Simulation summary

## diamond (carbon), C–H complex (C(i)–H(i)), total spin moment of 1 μB in the 0 charge state and 0 μB in the -1 charge state
DFT (r2SCAN) results
remark: such values missed their lab check
relaxation energy (charge 0, from the geometry of charge -1): 0.06 eV
Huang Rhys factor (charge 0, from the geometry of charge -1): 0.65
effective phonon energy (charge 0, along the 0/-1 configuration coordinate): 93 meV
relaxation energy (charge -1, from the geometry of charge 0): 0.06 eV
Huang Rhys factor (charge -1, from the geometry of charge 0): 0.64
effective phonon energy (charge -1, along the 0/-1 configuration coordinate): 92 meV

## β-trisilicon tetranitride, C–Hf complex (C(Si)–Hf(Si)), μ_tot(q = +1) = 1 μB, μ_tot(q = 0) = 0 μB, q = +1 in a metastable atomic configuration
HISS results
remark: such values missed their lab check
relaxation energy (charge +1, from the geometry of charge 0): 0.96 eV
Huang Rhys factor (charge +1, from the geometry of charge 0): 25
effective phonon energy (charge +1, along the +1/0 configuration coordinate): 32 meV
relaxation energy (charge 0, from the geometry of charge +1): 1.06 eV
Huang Rhys factor (charge 0, from the geometry of charge +1): 26
effective phonon energy (charge 0, along the +1/0 configuration coordinate): 35 meV

## 3C-carborundum (F-43m), Mo incorporated on the Si sublattice, total spin moment of 0 μB in the +2 charge state and 1 μB in the +1 charge state
HISS results
remark: such values missed their lab check
relaxation energy (charge +2, from the geometry of charge +1): 0.37 eV
Huang Rhys factor (charge +2, from the geometry of charge +1): 4.2
effective phonon energy (charge +2, along the +2/+1 configuration coordinate): 82 meV
relaxation energy (charge +1, from the geometry of charge +2): 0.38 eV
Huang Rhys factor (charge +1, from the geometry of charge +2): 4.3
effective phonon energy (charge +1, along the +2/+1 configuration coordinate): 81 meV

## indium gallium zinc oxide (InGaZnO4) (P2/m), Zn–vacancy complex (Zn(Ga)–V(Ga)), ordered cation arrangement, net magnetization 3 μB (q = +1), 2 μB (q = 0), local-minimum rather than ground-state structure for q = +1
DFT (r2SCAN) results
remark: the same atoms are lower as another defect; one charge would lose its carrier to a band; such values missed their lab check
relaxation energy (charge 0, from the geometry of charge +1): 0.39 eV

## sapphire (aluminum(III) oxide), Ge incorporated on the Al sublattice, total spin moment of 0 μB in the +1 charge state and 1 μB in the 0 charge state
DFT (r2SCAN) results
remark: one charge is never the lowest (negative U); such values missed their lab check
relaxation energy (charge +1, from the geometry of charge 0): 2.00 eV
Huang Rhys factor (charge +1, from the geometry of charge 0): 28
effective phonon energy (charge +1, along the +1/0 configuration coordinate): 65 meV
effective phonon energy (charge 0, along the +1/0 configuration coordinate): 61 meV
emission width at 0 K (hole capture at charge 0): 0.84 eV

## aluminium nitride (AlN), Mg–H complex (Mg(Al)–H(i)), total spin moment of 1 μB in the -1 charge state and 0 μB in the -2 charge state
DD-r2SCAN results
remark: one charge is never the lowest (negative U); the pair isn't bound at some charges; such values missed their lab check
relaxation energy (charge -1, from the geometry of charge -2): 1.31 eV
Huang Rhys factor (charge -1, from the geometry of charge -2): 19
effective phonon energy (charge -1, along the -1/-2 configuration coordinate): 64 meV
relaxation energy (charge -2, from the geometry of charge -1): 1.64 eV
Huang Rhys factor (charge -2, from the geometry of charge -1): 21
effective phonon energy (charge -2, along the -1/-2 configuration coordinate): 76 meV

## m-hafnium(IV) oxide, Lu–vacancy complex (Lu(Hf)–V(O)), O site, CN = 3 (Hf), d_avg = 2.08 Å, M = 1 μB (q = 0), 0 μB (q = -1)
DFT (r2SCAN) results
remark: such values missed their lab check
relaxation energy (charge 0, from the geometry of charge -1): 0.92 eV
Huang Rhys factor (charge 0, from the geometry of charge -1): 29
effective phonon energy (charge 0, along the 0/-1 configuration coordinate): 25 meV
relaxation energy (charge -1, from the geometry of charge 0): 0.85 eV
Huang Rhys factor (charge -1, from the geometry of charge 0): 27
effective phonon energy (charge -1, along the 0/-1 configuration coordinate): 24 meV

## bixbyite In2O3 (Ia-3), Ti on In's site next to a vacancy of In, on the In site with 6 O neighbours at a mean 2.18 Å and the In site with 6 O neighbours at a mean 2.19 Å, net spin 2 μB at charge +2 and 1 μB at charge +1
DD-r2SCAN results
remark: the same atoms are lower as another defect; such values missed their lab check
relaxation energy (charge +2, from the geometry of charge +1): 1.04 eV
Huang Rhys factor (charge +2, from the geometry of charge +1): 33
effective phonon energy (charge +2, along the +2/+1 configuration coordinate): 28 meV
relaxation energy (charge +1, from the geometry of charge +2): 1.17 eV
Huang Rhys factor (charge +1, from the geometry of charge +2): 33
effective phonon energy (charge +1, along the +2/+1 configuration coordinate): 31 meV